DFT results

MgMoRu2 [P4/mmm, tetragonal] by optB88-vdW -> calculated energy gap 0.00 eV
Sc2In2YN5 [R3m] by MN12-SX -> calculated energy gap 2.33 eV